1. amorphous InGaZnO4, In atom (neighbours O at 2.05, 2.11, 2.22, 2.25, 2.27 and 2.61 Å; nearest metal Zn at 3.04 Å; 2.66 Å from the defect) at interstitial H (charge +1; as a hydroxyl; nearest metals Ga at 2.4 Å, In at 2.5 Å, In at 2.7 Å, In at 2.9 Å and In at 3.0 Å): LAK on r²SCAN geometries (remark: such values missed their lab check, which had only other elements; a learned potential made the glass) QCC C_Q for In-115 -337 MHz, quadrupolar asymmetry 0.13